ωB97M-V/SMD//B3LYP-D4 run on the aqueous cleavage of the Si-N bond of Si(NH2)(OH)2-NHSiH3 (a cluster model of silicon nitride) by water (helped by H3PO4), 3 further explicit waters, etchant at 1 mol/L, associative path (remark: this method missed its lab check; another of the molecules may react from a side branch more easily; ωB97M-V's Si-N barriers are far below those from measured etch rates) finished: continuum solvation part of the Gibbs energy barrier at 25 °C = -43.4 kJ/mol, zero-point part of the Gibbs energy barrier at 25 °C = 2.2 kJ/mol, thermal enthalpy part of the Gibbs energy barrier at 25 °C = -2.7 kJ/mol, entropic (-TΔS) part of the Gibbs energy barrier at 25 °C = 6.6 kJ/mol